Computed values

clean AlN(0001) slab with Al adatoms in 2×2 periodicity, reaction SiH2Cl2(g) → SiH2Cl* + Cl* (dissociative adsorption; SiH2Cl goes to the Al rest atom and Cl to the Al adatom) at an adatom and the nearest rest atom (bare Al and bare Al), A_cell = 1.00 nm² by RPBE//r²SCAN+rVV10 (remark: not checked against measurements) => reaction energy from the separated reactants to the product, at the best site found -1.24 eV
SiIOCH(CH3)2(ads) → CH3CH(CH3)O(ads) + SiI(ads) on mixed-terminated (Si/Ti) Ti5Si3(0001) by r²SCAN+rVV10//rev-vdW-DF2 (remark: not checked against measurements; run without spin, with rev-vdW-DF2's change with spin added; the program warned about an electronic state) => Δ_rE for separately adsorbed species -0.77 eV
SiF4* → SiF3* + F* elementary reaction on Si-terminated PtSi ((011) facet, axes b < a < c) with an Si precoverage of 10.1 per nm², slab cell with a surface area of 1.58 nm² by optB88-vdW//rev-vdW-DF2 (remark: not checked against measurements) => Δ_rE for separately adsorbed species -0.71 eV
reaction AlH2(Me-amd)* → AlH(Me-amd)* + H* on Al/Ru-terminated RuAl(110), Me-amd: N,N'-dimethylacetamidinate by RPBE//rev-vdW-DF2 (remark: this method puts whole depositions too far uphill) => Δ_rE for separately adsorbed species 0.14 eV